Computed values

Cd5HgSeTe5 [P3m1], neutral Cd vacancy (site 5 of 5), 36-atom cell / DFT (r2SCAN) (remark: doubtful: the moment doesn't fit the electron count, so bands are partly filled on this k-mesh) / net μ_spin per cell: 0.896 Bohr magnetons / largest on-site spin moment: 0.140 Bohr magnetons
PtHfS3Se [Pm, monoclinic], free-standing 2D crystal, layer number N = 1 / DFT (LDA) / cleavage energy E_cl: 0.3 J/m^2
Ba-Mg-Pt-Zn compound BaMgPt2Zn [I-4m2, tetragonal], Ir(Pt), substituted fraction x = 1/10 / PET-OMAD-S (machine-learned potential) / ΔE_sub: 1.3 eV
LaO2 [Immm], (010) surface, 13.2 Å film / HSE12+SOC (remark: doubtful: it includes the strain energy of another functional's geometry) / surface energy γ: 0.6 J/m^2
Ca2Pt2Cd, (010) film, about 9 Å thick / DFT-PBEsol / a: 4.433 Å / unit-cell edge length b: 8.456 Å / ⟨d_NN⟩: 2.742 Å / thickness between the outermost atoms: 7.892 Å
Pb6Se5Te [Pmmm], S substituting for Se (site 2 of 3), 1 in 20 / DFT (r2SCAN) / a: 4.399 Å / unit-cell edge length b: 6.254 Å / length of lattice vector c: 13.21 Å / avg. dopant–NN distance (6 neighbors): 3.058 Å / lattice volume change on a per-atom basis: -0.411 %
Sr-Mg-In compound Sr3MgIn [C2/c, monoclinic], Cd(In), substituted fraction x = 1/6 / DFT (r2SCAN) / ΔE_sub: 0.6 eV
rubidium tin chloride RbSnCl3 [P2_1/m, monoclinic], (100) facet, d_slab = 5.5 Å / DFT-PBEsol / electron affinity (EA): 3.1 eV
Ni-Mn-Fe compound Ni2MnFe [C2, monoclinic] / DFT-PBEsol (remark: doubtful) / total magnetic moment per atom: 0.9 Bohr magnetons per atom
CdC4N2H4Cl2 [C2/m, monoclinic], Te(Cl), substituted fraction x = 1/4 / PBEsol+D3 / net μ_spin per cell: 1 Bohr magnetons / largest on-site spin moment: 0.886 Bohr magnetons
Ti-Nb-Mn compound Ti2NbMn3 [P4/mmm, tetragonal], neutral Nb(Mn) (next to 8 Ti), 24-atom simulation cell / DFT (r2SCAN) / density of states within about 0.4 eV of the Fermi energy: 0.770 states/eV per atom / spin polarization near the Fermi level: -25.80 % / net μ_spin per cell: 7.533 Bohr magnetons / largest on-site spin moment: 3.131 Bohr magnetons
monoclinic Ga2Se3, Cl(Se) (site 2 of 3), substituted fraction x = 1/30 / PET-MAD-S 1.6 (machine-learned potential) / ΔE_sub: 0.0 eV
InSiS3 [P-31m, trigonal], free-standing 2D crystal, layer number N = 1 / HSE12s / calculated direct band gap: 3.083 eV
Rh-Co compound Rh2Co, (0001)-oriented film, ~13 Å slab cut parallel to the {111} planes of the cubic parent structure / DFT-PBEsol / density of states within about 0.2 eV of the Fermi energy: 1.540 states/eV per atom / spin polarization near the Fermi level: -16.37 % / largest on-site spin moment: 1.740 Bohr magnetons
cesium rubidium calcium chloride CsRbCaCl4, (100)-oriented film, roughly 8 angstroms thick / hybrid DFT (HSE06) / calculated band gap: 5.7 eV
1T-HfS2 [P-3m1, trigonal], free-standing 2D crystal, layer number N = 1 / r2SCAN+D3(BJ) / cleavage energy E_cl: 0.3 J/m^2